Simulation summary

Task: estimate the r²SCAN result for AlNbNi₂ (P6₃/mmc).
Answer: logarithmic volume derivative of the magnetic moment 0.94 and bulk modulus of elasticity 195 GPa

Q: What does r²SCAN give for CrGaO₆Pt (P4₂nm)?
A: The logarithmic volume derivative of the magnetic moment is 1.68 and the bulk modulus of elasticity is 240 GPa.

Task: estimate the r²SCAN result for V3Mn4Ge (Pmmm).
Answer: logarithmic volume derivative of the magnetic moment 1.18 and bulk modulus of elasticity 103 GPa

Task: estimate the r²SCAN result for As₄La₂Rh₃Ta (P4̄m2).
Answer: logarithmic volume derivative of the magnetic moment 1.40 and bulk modulus of elasticity 136 GPa

Q: What does r²SCAN give for Co₅Pd (C2/m)?
A: The logarithmic volume derivative of the magnetic moment is 0.42 and the bulk modulus of elasticity is 197 GPa.

Q: What does r²SCAN give for CePS (Pnma)?
A: The logarithmic volume derivative of the magnetic moment is 0.36 and the bulk modulus of elasticity is 66.3 GPa.

Task: estimate the r²SCAN result for HfMn₈Ti₃ (P3m1).
Answer: logarithmic volume derivative of the magnetic moment 1.71 and bulk modulus of elasticity 88.1 GPa

Q: What does r²SCAN give for Ta₄V₉ (R3̄m)?
A: The logarithmic volume derivative of the magnetic moment is 7.15 and the bulk modulus of elasticity is 195 GPa.

Task: estimate the r²SCAN result for Mn₃Rh₄Sn (I4/mmm).
Answer: logarithmic volume derivative of the magnetic moment 0.37 and bulk modulus of elasticity 177 GPa

Q: What does r²SCAN give for NiRh4Pd (P4/mmm)?
A: The logarithmic volume derivative of the magnetic moment is 7.01 and the bulk modulus of elasticity is 220 GPa.

Task: estimate the r2SCAN+U result for F₃Fe₄O₅ (P1).
Answer: logarithmic volume derivative of the magnetic moment 0.20 and bulk modulus of elasticity 133 GPa

Q: What does r²SCAN give for Al₂CrFeIr₂Ti₂ (P4̄m2)?
A: The logarithmic volume derivative of the magnetic moment is 1.91 and the bulk modulus of elasticity is 184 GPa.

Q: What does r²SCAN give for Ni₂SbSc₅ (I4/mcm)?
A: The logarithmic volume derivative of the magnetic moment is 17.4 and the bulk modulus of elasticity is 78.4 GPa.

Task: estimate the r²SCAN result for Au₆TiY (Pmm2).
Answer: logarithmic volume derivative of the magnetic moment 4.78 and bulk modulus of elasticity 129 GPa

Task: estimate the r²SCAN result for CeHg₂ (P6/mmm).
Answer: logarithmic volume derivative of the magnetic moment 0.43 and bulk modulus of elasticity 54.7 GPa

Task: estimate the r²SCAN result for TiPd3Al2 (P4/mmm).
Answer: logarithmic volume derivative of the magnetic moment 1.33 and bulk modulus of elasticity 165 GPa